Calculations on tetragonal Ru3ZnSi2 [P4/mmm, no. 123] with LAK (remark: doubtful: it includes the strain energy of another functional's geometry) yield a formation energy per atom of -0.48 eV atom⁻¹.

Calculations on rhombohedral ordered Bi2Se1.5Te1.5 [R-3m, no. 166] with r²SCAN+rVV10 (remark: doubtful: it includes the strain energy of another functional's geometry) yield a formation energy per atom of -0.35 eV atom⁻¹.

Calculations on monoclinic Ag4SiCS6 [Pm, no. 6] with PBEsol yield a median photon energy hν for optical transitions of 4.066 eV.

With PET-MAD-S 1.6 (machine-learned potential), we obtain for trigonal ordered Cs1.5Rb0.5KAs [P3m1, no. 156] a volume of 43.5 Å^3/atom.

Calculations on tetragonal NbRu4Al3 [I4/mmm, no. 139] with optB88-vdW yield a density of electronic states g(E) within roughly 0.4 eV on either side of the Fermi level of 0.532 states/eV per atom.

With evGW0@r²SCAN, we obtain for In3AsS3 [Cm] a computed minimum direct band gap of 1.579 eV and a median photon energy hν for optical transitions of 6.005 eV.

With PET-OMat-S (machine-learned potential), we obtain for monoclinic Co2Pd3Fe4 [C2/m, no. 12] a volume of 13.0 Å^3/atom.

With PBEsol, we obtain for tetragonal Ta2CrCo [P4/mmm, no. 123] a bulk modulus of 243 GPa.

Calculations on orthorhombic Ti2Au3 [Cmcm, no. 63] with HSE06 yield a density of electronic states g(E) within roughly 0.2 eV on either side of the Fermi level of 0.330 states/eV per atom, an electron spin polarization in an energy window around E_F of 5.28 % and a largest local magnetic moment (spin contribution) of 0.896 Bohr magnetons.

With PBEsol, we obtain for tetragonal In2NP [P4/nmm, no. 129] (at 2 GPa) a density of electronic states g(E) within roughly 0.2 eV on either side of the Fermi level of 0.236 states/eV per atom.

With HSE06, we obtain for KAlBiH [P3m1] an average electron effective mass of 0.08 mₑ.

Calculations on orthorhombic Hf3Ge4 [Cmcm, no. 63] with MACE-MPA-0 (machine-learned potential) yield a volume of 18.3 Å^3/atom.